{"compound": "(0 1 0)-oriented LiC2HO2 surface", "space_group": "P-1", "system": "film thickness 14.1 Å", "method": "HSE12", "theoretical band gap [eV]": 4.95}
{"compound": "Sr3MgIn", "space_group": "C2/c", "system": "Si_In center, sublattice concentration 1/6", "method": "PET-MAD-S 1.6 (machine-learned potential)", "substitution energy E_sub [eV]": 0.58}
{"compound": "Cs2PdH4", "space_group": "P42/mnm", "system": "neutral V_Pd center, calculated in a cell of 28 atoms", "method": "HSE", "theoretical largest E_g near the Fermi energy [eV]": 3.095, "theoretical HOMO-LUMO gap [eV]": 3.095}
{"compound": "Ti2MoRh9", "space_group": "P4/mmm", "system": "neutral V_Rh center (site 3 of 4), calculated in a cell of 48 atoms", "method": "HSE", "D(E) averaged from about 0.4 eV below to about 0.4 eV above E_F [states/eV per atom]": 0.481}
{"compound": "(1 1 0)-oriented La2Rh2Ga surface", "space_group": "Cmce", "system": "film thickness 10.1 Å", "method": "r²SCAN", "surface energy per unit area [J/m^2]": 1.12}
{"compound": "(0 1 0)-oriented Rb4Hg2O surface", "space_group": "C2/m", "system": "film thickness 10.6 Å", "method": "GGA-PBEsol", "vacuum work function [eV]": 2.08}
{"compound": "TbCo2B2", "space_group": "I4/mmm", "method": "HSE", "remark": "not the ground state", "theoretical band gap [eV]": 0.00}
{"compound": "Nb5Si3", "space_group": "P63/mcm", "system": "W substituting for Si, 16.7% W", "method": "r²SCAN", "D(E) averaged from about 0.4 eV below to about 0.4 eV above E_F [states/eV per atom]": 0.721}
{"compound": "Ni2Sn3", "system": "(0001) film, about 11 Å thick", "method": "SOGGA", "vacuum work function [eV]": 4.02}
{"compound": "CaAl2Si2", "space_group": "P63/mmc", "system": "neutral Al_i center, 30-atom supercell, referenced to the pure elements", "method": "r²SCAN", "defect formation energy [eV]": 1.39}
{"compound": "SrHgPb", "space_group": "P63mc", "system": "(11-20) surface, 7.5 Å film", "method": "rev-vdW-DF2", "remark": "doubtful: it includes the strain energy of another functional's geometry", "surface energy per unit area [J/m^2]": 0.65}
{"compound": "Ag2CdSiSSe3", "space_group": "Cm", "method": "GGA-PBEsol", "formation energy from the elements [eV/atom]": -0.35}
{"compound": "Sc2Hf3NbN6", "space_group": "C2/m", "system": "S_N center (site 1 of 2), sublattice concentration 1/18", "method": "HSE", "D(E) averaged from about 0.4 eV below to about 0.4 eV above E_F [states/eV per atom]": 0.189}
{"compound": "Zr3PtPd2Zn3", "space_group": "P-62m", "system": "(10-10) surface, 18.5 Å film", "method": "GGA-PBEsol", "vacuum work function [eV]": 3.95}
{"compound": "Lu2ZnO4", "space_group": "C2/m", "system": "Er substituting for Lu (site 2 of 2), 1 in 8", "method": "MACE-MPA-0 (machine-learned potential)", "substitution energy E_sub [eV]": 0.14}
{"compound": "PbS", "space_group": "P63/mmc", "system": "(11-20) surface, 8.1 Å film", "method": "HSEsol", "E_vac − E_VBM [eV]": 4.88, "experimental value": "PbS (Fm-3m): ionisation energy 5 eV (photoemission threshold)"}
{"compound": "(1 0 1)-oriented ZrMnGe2 surface", "space_group": "P4/nmm", "system": "film thickness 10.4 Å", "method": "r²SCAN", "remark": "doubtful", "net spin moment [μ_B/atom]": 0.89}
{"compound": "ordered Hf0.5Zr0.5Au", "space_group": "P4mm", "system": "neutral V_Au center (next to 8 Au, 2 Hf and 4 Zr), calculated in a cell of 32 atoms", "method": "r²SCAN", "D(E) averaged from about 0.4 eV below to about 0.4 eV above E_F [states/eV per atom]": 0.511}
{"compound": "CoPt2Pd", "space_group": "R-3m", "system": "(11-20) surface, 4.1 Å film", "method": "PBEsol+SOC", "D(E) averaged from about 0.2 eV below to about 0.2 eV above E_F [states/eV per atom]": 1.533, "maximum site-projected spin moment [μ_B]": 2.097, "largest absolute orbital contribution to an atom's magnetic moment [μ_B]": 0.105}
{"compound": "VGeO4", "space_group": "I-4", "system": "neutral O vacancy, 30-atom cell", "method": "HSE", "remark": "doubtful", "theoretical largest E_g near the Fermi energy [eV]": 1.250}
{"compound": "TiPtSi", "space_group": "P63mc", "system": "neutral V_Si center, 36-atom supercell, referenced to the pure elements", "method": "MACE-MPA-0 (machine-learned potential)", "defect formation energy [eV]": 2.49}
{"compound": "(0 0 1)-oriented AuIn3 surface", "space_group": "Pmmn", "system": "film thickness 18.1 Å", "method": "r2SCAN+D3(BJ)-ATM+SOC", "vacuum work function [eV]": 3.99}
{"compound": "In2Al", "space_group": "C2/c", "system": "Ge_Al center, sublattice concentration 1/8", "method": "r²SCAN", "unit cell dimension a [Å]": 9.052, "length of lattice vector b [Å]": 7.038, "c [Å]": 5.691, "mean dopant–neighbour distance over the 10 closest atoms [Å]": 3.004, "ΔV_atom/V_atom [%]": 0.602}
{"compound": "C14 TaCo2", "system": "Zn_Co center (site 1 of 2), sublattice concentration 1/24", "method": "r2SCAN+rVV10", "remark": "doubtful: it includes the strain energy of another functional's geometry", "substitution energy E_sub [eV]": 0.16}